Calculated properties

Task: estimate the DFT-LDA result for linnaeite (tricobalt tetrasulfide).
Answer: computed bandgap 0.00 eV